Computed values

At the transition-state theory on rev-vdW-DF2//r2SCAN+rVV10 level, the reaction Hf(MeCp)2Me2 → C14H19Hf* + H* (by C-H scission; Hf(MeCp)2Me2 = dimethylbis(methylcyclopentadienyl)hafnium) at a full inhibitor layer of acetic acid (bound by AcOH → C2H3O2* + ½ H2; 7.4 per nm²) on bare (110) face of tungsten (lateral cell area 1.48 nm², under 10 Pa of gas) (remark: not checked against measurements; from a constrained structure, not a true saddle; its electronic state is in doubt; the final products' energy is unknown; the inhibitors move aside, over an unknown barrier; with estimated vibrations) shows a log₁₀ of the net reaction rate per surface site (s⁻¹) at 150 °C, side reactions ignored of -55.1, a log₁₀ of the net reaction rate per surface site (s⁻¹) at 250 °C, side reactions ignored of -45.2 and a log₁₀ of the net reaction rate per surface site (s⁻¹) at 350 °C, side reactions ignored of -38.4.